DFT results

titanium zirconium nitride TiZr2N3 (P-3m1, #164) / DFT (PBE) / cell volume per atom 11.3 Å³/atom
MoNbS3Se (P3m1, #156) / GFN1-xTB (tight binding) (remark: doubtful: it relaxed to a cell whose proportions differ from the given one's by over 8%) / cell volume per atom 17.3 Å³/atom
PbHg2ZnTe4 (Pmm2) / DFT (PBEsol) / formation energy per atom -0.15 eV atom⁻¹
lanthanum telluride LaTe3, 2D slab / revPBE (remark: doubtful) / mean density of states in a window of roughly ±0.2 eV centred on EF 0.229 states/eV per atom
potassium mercury arsenide K4HgAs2 (R-3m, #166) / r2SCAN meta-GGA (remark: without LO-TO splitting) / highest Γ-point phonon frequency 229 cm^-1
Sn2GeSeTe2 (P21/m) / DFT (PBE) / unit-cell edge length a 7.548 Å / unit cell dimension b 4.358 Å / cell parameter along the c axis 10.76 Å / calculated density 6.046 g/cm³ / average nearest-neighbour interatomic distance 2.933 Å / β (conventional cell) 90.45 °
Hf3CN2 (I4/mmm, #139) / MACE-MPA-0 (machine-learned potential) / bulk modulus B 291 GPa
GaAuSeTe (R3m, #160) / TPSS / mean density of states in a window of roughly ±0.2 eV centred on EF 0.180 states/eV per atom / average vF 4.033 10⁵ m/s
Mo5B2Si (I4/mcm) / DFT (PBEsol) / mean density of states in a window of roughly ±0.4 eV centred on EF 0.612 states/eV per atom
W (Fm-3m) / DFT (PBE) / mean density of states in a window of roughly ±0.2 eV centred on EF 1.293 states/eV per atom / average vF 4.702 10⁵ m/s
ordered AlP0.25As0.75 (Amm2, #38), +2.25% biaxial strain in the (001) plane / DFT (PBE) / E(ε) − E(0) 7.590 meV per atom / mean in-plane stress (negative in compression) 2.335 GPa
iron thallium telluride Fe3TlTe3 (P63/m, #176) / DFT (PBEsol) / mean density of states in a window of roughly ±0.4 eV centred on EF 0.672 states/eV per atom / spin polarization around the Fermi energy 32.87 % / largest local spin magnetic moment μ_spin 2.065 Bohr magnetons